{"compound": "underdense amorphous InGaZnO4 of density 5.24 g/cm³", "system": "hydroxyl's O at interstitial H (charge +1)", "method": "LAK with a full core hole on r²SCAN geometries", "remark": "such values missed their lab check; a learned potential made the glass; some sites aren't minima in HSE06; some sites include a lasting rearrangement of the glass", "mean O K-edge leading-edge position at 0.25 Mb for the 3 sites with 1 In and 1 Ga in the first coordination shell (1 eV broadening, calibrated to the experimental ZnO peak position) [eV]": 533.32, "mean O K-edge leading-edge position at 0.25 Mb for the 3 sites with 1 In and 2 Zn in the first coordination shell (1 eV broadening, calibrated to the experimental ZnO peak position) [eV]": 533.39, "site-averaged O K-edge XANES centroid (16 sites, range 528–548 eV, broadening 1 eV, aligned to the experimental ZnO peak) [eV]": 539.24, "O K-edge XANES centroid energy (min. of 16 sites, range 528–548 eV, broadening 1 eV, calibrated to the expt. ZnO peak) [eV]": 538.86, "O K-edge absorption centroid (528–548 eV, 1 eV broadening, calibrated to the measured ZnO peak, maximum over 16 sites) [eV]": 539.74, "1-sigma spread of the intensity-weighted mean energy of the O K-edge absorption over 16 sites [eV]": 0.26}